First-principles data

r2SCAN+rVV10 with spin–orbit coupling gives Ti adatom on freestanding monolayer 1T-ZrSe2 (remark: such values missed their lab check) an acceptor level (0/−1) above Ev of 0.73 eV, an acceptor level (0/−1) below Ec of -0.04 eV, a vacuum-aligned ε(0/-1) of -5.10 eV, a double acceptor level (−1/−2) above Ev of 1.00 eV, a double acceptor level (−1/−2) below Ec of -0.31 eV and a vacuum-aligned ε(-1/-2) of -4.83 eV.
r2SCAN with HSE06 band edges predicts that a barium-on-germanium substitution (Ba_Ge) in zinc-blende GeSi (remark: a charge may not be stable; not converged with the cell's size) has a double acceptor level (−1/−2) above Ev of 0.85 eV and a double acceptor level (−1/−2) below Ec of 0.24 eV.
dielectric-dependent range-separated hybrid r2SCAN gives vanadium on Hf's site beside a vacancy of S in free-standing monolayer 1T-HfS2 (remark: such values missed their lab check) a double donor level (+2/+1) above Ev of 0.70 eV, a double donor level (+2/+1) below Ec of 2.35 eV, a vacuum-aligned ε(+2/+1) of -6.79 eV, a donor level (+1/0) above Ev of 1.64 eV, a donor level (+1/0) below Ec of 1.41 eV and a vacuum-aligned ε(+1/0) of -5.85 eV.
HSE06 hybrid DFT gives a ruthenium-on-germanium substitution (Ru_Ge) in α-quartz GeO2 (remark: less sure for a partly filled d or f shell; a charge may not be stable; the host's gap may be too narrow) a double acceptor level (−1/−2) above Ev of 5.62 eV and a double acceptor level (−1/−2) below Ec of 0.23 eV.
G₀W₀@r2SCAN + r2SCAN+rVV10 relaxation energies predicts that a fluorine-on-arsenic substitution (F_As) in In3AlAs4 in P-43m, no. 215 (an ordered alloy) (remark: spin-orbit coupling matters here, and is left out; not converged with the cell's size; not checked against measurements) has a transition level (+2/0) above Ev of 0.44 eV.
r2SCAN meta-GGA gives the hydrogen–fluorine complex (H_i–F_O) in periclase (MgO) (in its lowest form at each charge) (remark: the pair may not be bound; not checked against measurements) a transition level (+2/0) above Ev of 2.88 eV, a pressure coefficient of the energy separation from the VBM up to the (+2/0) level of 8 meV/GPa and a linear pressure coefficient of E_CBM − ε(+2/0) of 53 meV/GPa.
HISS predicts that an interstitial nitrogen atom (N_i) in 4H-SiC (net spin 0 μB at charge +1 and 1 μB at charge 0) (remark: this method missed its lab check) has a donor level (+1/0) above Ev of 1.12 eV and a donor level (+1/0) below Ec of 2.56 eV.
HSE06 hybrid DFT gives a cobalt-on-hafnium substitution (Co_Hf) in HfZrO4 in Pc, no. 7 (net spin 5 μB at charge 0 and 4 μB at charge -1) (remark: the same atoms are lower as another defect) an acceptor level (0/−1) above Ev of 0.97 eV and an acceptor level (0/−1) below Ec of 4.65 eV.
r2SCAN with HSE06 band edges predicts that an interstitial chlorine atom (Cl_i) in c-In2O3 (remark: a lower state may be missing; an unsure finite-size correction; the host's gap may be too narrow) has a transition level (+3/+1) above Ev of 0.51 eV and a transition level (+3/+1) below Ec of 2.09 eV.
r2SCAN meta-GGA predicts that a tellurium-on-oxygen substitution (Te_O) in monoclinic ZrO2 (on the O site with 3 Zr neighbours at a mean 2.09 Å, net spin 0 μB at charge 0 and 1 μB at charge -1) (remark: this method missed its lab check) has an acceptor level (0/−1) above Ev of 4.08 eV and an acceptor level (0/−1) below Ec of 0.07 eV.
HSE06 on r2SCAN geometries gives an added indium atom in sp²-hybridized amorphous BN (mean over cells' lowest sites) (remark: not checked against measurements; the glass is a bond-switching model; charge or spin leaves the guest in some cells; an electronic state is unsure; this method may prefer other sites; inside a band) a triple donor level (+3/+2) above Ev of -0.62 eV.
HSE06 hybrid DFT gives a phosphorus-on-oxygen substitution (P_O) in cuprite (Cu2O) (remark: spin-orbit coupling matters here, and is left out; not checked against measurements) an acceptor level (0/−1) above Ev of 0.70 eV and an acceptor level (0/−1) below Ec of 1.33 eV.
HSE06 hybrid DFT predicts that Nb on W's site in free-standing monolayer WS2 (2H) under 4% biaxial tension (remark: such values missed their lab check) has an acceptor level (0/−1) above Ev of 0.55 eV, an acceptor level (0/−1) below Ec of 0.83 eV and a vacuum-aligned ε(0/-1) of -5.34 eV.
HSE06 hybrid DFT gives the nitrogen–fluorine complex (N_O–F_O) in ferroelectric orthorhombic HfO2 (in its lowest form at each charge) (remark: its two charges lie on unlike sites or axes; not checked against measurements) a transition level (0/−2) above Ev of 5.66 eV, a pressure coefficient of the energy separation from the VBM up to the (0/-2) level of 18 meV/GPa and a linear pressure coefficient of E_CBM − ε(0/-2) of -9 meV/GPa.
G₀W₀@r2SCAN + r2SCAN relaxation energies predicts that Mo on Al's site in alpha-Al2O3 in R-3c (remark: less sure for a partly filled d or f shell; an unsure finite-size correction; the host's gap may be too narrow; not converged with the cell's size; not checked against measurements) has a triple donor level (+3/+2) above Ev of 2.15 eV.
HSE06 hybrid DFT predicts that a molybdenum-on-gallium substitution (Mo_Ga) in CuAu-ordered GaAlAs2 in P-4m2, no. 115 (an ordered alloy) (remark: less sure for a partly filled d or f shell) has a donor level (+1/0) above Ev of 0.99 eV, a donor level (+1/0) below Ec of 0.85 eV, an acceptor level (0/−1) above Ev of 1.51 eV and an acceptor level (0/−1) below Ec of 0.34 eV.
r2SCAN+rVV10 predicts that the adjacent C_B + H_ads pair in freestanding 1L h-BN (remark: the carrier is lower when delocalised; the same atoms are lower as another defect; one charge is never the lowest in HSE06 (negative U); such values missed their lab check) has a double donor level (+2/+1) above Ev of -0.98 eV and a vacuum-aligned ε(+2/+1) of -7.02 eV.
HSE06 hybrid DFT gives the (O2)_Se substitutional defect in an isolated InSe monolayer (remark: such values missed their lab check) a transition level (0/−2) above Ev of 2.57 eV, a transition level (0/−2) below Ec of -0.30 eV and a vacuum-aligned ε(0/-2) of -3.86 eV.
DD-RSH-CAM predicts that B on O's site in rutile SnO2 in P42/mnm (remark: an unsure finite-size correction; the host's gap may be too wide) has a transition level (+5/+3) above Ev of 2.60 eV and a transition level (+5/+3) below Ec of 1.54 eV.
r2SCAN meta-GGA predicts that a germanium-on-nitrogen substitution (Ge_N) in β-Si3N4 in P63/m, no. 176 (on the N site with 3 Si neighbours at a mean 1.73 Å, net spin 0 μB at charge +1 and 1 μB at charge 0) (remark: one charge is never the lowest (negative U); this method missed its lab check) has a donor level (+1/0) above Ev of 2.75 eV and a donor level (+1/0) below Ec of 2.24 eV.
r2SCAN with HSE06 band edges predicts that interstitial Mo in rutile TiO2 in P42/mnm (remark: a lower state may be missing; the guest may have taken a host atom's site; less sure for a partly filled d or f shell; an unsure finite-size correction; the host's gap is unsure) has a transition level (+6/+5) above Ev of 2.37 eV and a transition level (+6/+5) below Ec of 1.01 eV.
DD-RSH-CAM predicts that an interstitial tungsten atom (W_i) in cubic GaP (remark: a lower state may be missing; spin-orbit coupling matters here, and is left out; less sure for a partly filled d or f shell; this method missed its lab check) has a double donor level (+2/+1) above Ev of 0.63 eV, a double donor level (+2/+1) below Ec of 1.68 eV, a donor level (+1/0) above Ev of 1.14 eV and a donor level (+1/0) below Ec of 1.17 eV.
HSE06 hybrid DFT gives a substitutional copper dopant (Cu_Ge) in diamond-cubic Ge (in its lowest form at each charge) (remark: the spin is unsure) an acceptor level (0/−1) above Ev of 0.14 eV, a pressure coefficient of the energy separation from the VBM up to the (0/-1) level of -7 meV/GPa and a linear pressure coefficient of E_CBM − ε(0/-1) of 58 meV/GPa. In the lab, Ge (Fd-3m) shows a defect level above the valence band of 0.33 eV (for Cu, acceptor, one of two levels).
r2SCAN+rVV10 on r2SCAN geometries predicts that an Li atom dissolved interstitially in amorphous Si2N2O (mean over cells' lowest sites) (remark: not checked against measurements; a learned potential made the glass; an electronic state is unsure; the guest binds to a flaw of the glass in some cells; charge or spin leaves the guest in some cells) has a donor level (+1/0) above Ev of 2.33 eV.